- Fe5SiGe2 [I4/mmm, #139]: MACE-MPA-0 (machine-learned potential) formation energy -0.11 eV per atom
- ordered Ba0.8Ca0.2F2 [I4/m, #87], neutral vacancy on the Ba sublattice, periodic cell with 30 atoms: DFT-PBEsol net spin moment of the cell 2 μB, largest spin moment on one atom 0.482 μB
- SnZnTe2 [P6_3mc, #186], two-dimensional crystal, 1 ML: HSE06+D3(BJ) (remark: doubtful) ionization energy 6.18 eV
- K2ScRuO6 [Fm-3m, #225], Ba at the K position, 1 out of 8: DFT (r2SCAN) lattice constant a 7.973 Å, mean distance from the doped site to its 12 nearest neighbours 2.805 Å, change in volume per atom 0.801 %
- Sr8AuP5 [I-4], O substituting for P (site 2 of 2), 1 in 10: DFT (r2SCAN) substitution energy -1.44 eV
- LiYbCu2P2 [P-3m1]: BEEF-vdW density of states within about 0.4 eV of the Fermi level 0.079 states/eV per atom
- TaFe2Pb3O9 [P-3m1, #164], neutral vacancy on the O sublattice (next to 2 Fe), periodic cell with 30 atoms: hybrid DFT (HSE06) density of states within about 0.4 eV of the Fermi level 0.000 states/eV per atom, net spin moment of the cell 20 μB, largest spin moment on one atom 4.173 μB
- ordered W0.25Mo0.75P1.5As0.5 [Cm, #8], Si at the P position (site 2 of 6), 1 out of 18: r²SCAN+SOC (remark: doubtful: it includes the strain energy of another functional's geometry) substitution energy 0.63 eV
- Ti3C [Immm, #71], (010) face, slab thickness = 12.5 Å: DFT (r2SCAN) density of states within about 0.2 eV of the Fermi level 0.815 states/eV per atom
- Cs4BeAs2 [R-3m, #166]: DFT-PBEsol (remark: doubtful) mean electronic relative permittivity 5.252, long-wavelength refractive index (mean over directions) 2.292
- A15 Nb3Al, W at the Al position, 1 out of 8: DFT (r2SCAN) substitution energy 0.27 eV
- ordered Sr2Al2.5Ga0.5 [Amm2, #38]: PET-OMAD-S (machine-learned potential) elastic Debye temperature 280.3 K